Ag1 Au1 F6 (space group R$\bar{3}$) | r2SCAN meta-GGA | electronic permittivity 10.9 | ionic permittivity 2.40 | refractive index 3.30 | birefringence 0.127 | reflectance below the gap 0.286 | electronic polarisability 24.7 Å³ per formula unit
dolomite-type CaSn(BO$_{3}$)$_{2}$ | r2SCAN meta-GGA | electronic permittivity 3.09 | ionic permittivity 5.45 | refractive index 1.76 | birefringence 0.121 | reflectance below the gap 0.076 | electronic polarisability 10.8 Å³ per formula unit; vs experimental value: refractive index 1.66 (nordenskiöldine, at 589 nm, along c), size of the birefringence 0.118 (nordenskioldine)
Br2 Li1 Rb1 (space group Cmcm) | HSE06 hybrid DFT | electronic permittivity 2.62 | refractive index 1.62 | birefringence 0.004 | reflectance below the gap 0.056 | electronic polarisability 10.3 Å³ per formula unit
In2 O3 (space group Pbca) | r2SCAN meta-GGA | electronic permittivity 4.58 | ionic permittivity 8.25 | refractive index 2.14 | birefringence 0.025 | reflectance below the gap 0.132 | electronic polarisability 8.14 Å³ per formula unit; vs experimental value: In2 O3 (Ia-3): electronic permittivity 4.08 (single crystal), refractive index 2.05 (298 K, at photon energy near the band gap)
Se2 Sr1 Te1 (space group Pmn2$_{1}$) | r2SCAN and r2SCAN+rVV10 | electronic permittivity 9.81 | ionic permittivity 8.16 | refractive index 3.13 | birefringence 1.360 | reflectance below the gap 0.266 | electronic polarisability 22.4 Å³ per formula unit
Na4Al3Si3O12I (space group P-43n) | HSE06 hybrid DFT | electronic permittivity 2.30 | refractive index 1.52 | birefringence 0.000 | reflectance below the gap 0.042 | electronic polarisability 26.3 Å³ per formula unit
La1 O6 Sb1 Sn1 (space group P312) | HSE06 hybrid DFT | electronic permittivity 3.52 | refractive index 1.88 | birefringence 0.080 | reflectance below the gap 0.093 | electronic polarisability 14.0 Å³ per formula unit
Al1 Ga1 Se2 (space group I4/mcm) | HSE06 hybrid DFT | electronic permittivity 8.76 | refractive index 2.96 | birefringence 0.093 | reflectance below the gap 0.245 | electronic polarisability 16.4 Å³ per formula unit
RuAsP (space group Pmn21) | HSE06 hybrid DFT | electronic permittivity 16.1 | refractive index 4.01 | birefringence 0.330 | reflectance below the gap 0.361 | electronic polarisability 9.38 Å³ per formula unit
La2ZnPtO6 (space group P21/c) | r2SCAN meta-GGA | electronic permittivity 5.76 | ionic permittivity 15.0 | refractive index 2.40 | birefringence 0.031 | reflectance below the gap 0.169 | electronic polarisability 18.5 Å³ per formula unit
F6 In1 Y1 (space group Fm$\bar{3}$m) | r2SCAN meta-GGA (remark: has imaginary modes) | electronic permittivity 1.94 | ionic permittivity 3.60 | refractive index 1.39 | birefringence 0.000 | reflectance below the gap 0.027 | electronic polarisability 8.72 Å³ per formula unit
Al1 Mn1 O3 (space group P$\bar{1}$) | r2SCAN+U and HSE06 | electronic permittivity 4.26 | ionic permittivity 7.87 | refractive index 2.07 | birefringence 0.267 | reflectance below the gap 0.121 | electronic polarisability 5.86 Å³ per formula unit
In2 Ni1 S4 (space group Imma) | r2SCAN and PBEsol+U | electronic permittivity 8.73 | ionic permittivity 5.15 | refractive index 2.95 | birefringence 0.096 | reflectance below the gap 0.244 | electronic polarisability 25.2 Å³ per formula unit
AgP15 (space group P-1) | HSE06 hybrid DFT | electronic permittivity 9.12 | refractive index 3.02 | birefringence 0.625 | reflectance below the gap 0.253 | electronic polarisability 56.6 Å³ per formula unit
La3 O8 Sr1 V1 (space group Cmcm) | HSE06 hybrid DFT | electronic permittivity 3.68 | refractive index 1.92 | birefringence 0.056 | reflectance below the gap 0.099 | electronic polarisability 23.8 Å³ per formula unit
Cd1 O6 P2 (space group C2/c) | r2SCAN meta-GGA | electronic permittivity 2.59 | ionic permittivity 3.49 | refractive index 1.61 | birefringence 0.020 | reflectance below the gap 0.054 | electronic polarisability 10.1 Å³ per formula unit
Ti3V2W(PO4)6 (space group R3) | HSE06 hybrid DFT | electronic permittivity 3.68 | refractive index 1.92 | birefringence 0.230 | reflectance below the gap 0.099 | electronic polarisability 50.6 Å³ per formula unit
As1 Bi3 Se3 (space group P2$_{1}$/m) | r2SCAN and r2SCAN+rVV10 | electronic permittivity 29.8 | refractive index 5.46 | birefringence 0.720 | reflectance below the gap 0.477 | electronic polarisability 45.0 Å³ per formula unit | highest polar longitudinal frequency 181 cm-1
α-Li$_{3}$BO$_{3}$ | r2SCAN meta-GGA | electronic permittivity 2.54 | ionic permittivity 4.11 | refractive index 1.59 | birefringence 0.068 | reflectance below the gap 0.052 | electronic polarisability 4.86 Å³ per formula unit
As2 Be1 (space group C2/c) | r2SCAN meta-GGA | electronic permittivity 11.6 | ionic permittivity 0.25 | refractive index 3.40 | birefringence 0.069 | reflectance below the gap 0.297 | electronic polarisability 10.5 Å³ per formula unit
B1 Be2 F2 H4 N1 O3 (space group R3) | HSE06 hybrid DFT | electronic permittivity 2.19 | refractive index 1.48 | birefringence 0.077 | reflectance below the gap 0.037 | electronic polarisability 7.27 Å³ per formula unit
R-Nb$_{2}$O$_{5}$ | HSE06 hybrid DFT | electronic permittivity 4.38 | refractive index 2.09 | birefringence 0.085 | reflectance below the gap 0.125 | electronic polarisability 12.4 Å³ per formula unit; vs experimental value: Nb2O5 (B, C2/c): refractive index 2.64 (at 632.8 nm)
Ba4CoRe2O12 (space group R-3m) | r2SCAN+U and HSE06 | electronic permittivity 4.57 | ionic permittivity 17.5 | refractive index 2.14 | birefringence 0.045 | reflectance below the gap 0.131 | electronic polarisability 34.0 Å³ per formula unit
In1 S1 (space group Pnnm) | HSE06 hybrid DFT | electronic permittivity 7.48 | refractive index 2.74 | birefringence 0.425 | reflectance below the gap 0.216 | electronic polarisability 8.11 Å³ per formula unit